Calculated properties

When Sc_Mg in ringwoodite (Mg2SiO4) (1 out of 8) is calculated with r2SCAN+rVV10 (remark: doubtful: it includes the strain energy of another functional's geometry), the ΔE_sub is 0.69 eV.
When W_Ti in TiV2 [#227] (1 out of 8) is calculated with PET-OMAD-S (machine-learned potential), the ΔE_sub is -0.28 eV.
We ran DFT-r2SCAN on Hg_Ga (site 5 of 6) in Ga6NP3As2 [#6] (1 out of 12) and found that its ΔE_sub is 1.37 eV.
We ran DFT-PBEsol on Cl_Se (site 1 of 4) in CdZn5S2Se4 [#156] (1 out of 12) and found that its ΔE_sub is 1.12 eV.